Ti2MoGe2Si4 (C222, no. 21), (001) slab, 6.5 Å film by r²SCAN -> N(E) within ~0.2 eV of EF 0.831 states/eV per atom